## L12 VPt3, (1 1 1) slab, t_film = 8.9 Å
MEAM (force field) results
γ_surf: 2.06 J m-2

## 1T-platinum diselenide, isolated sheet, 3 monolayers
PBE+D3(BJ) results
cleaving energy: 0.72 J m-2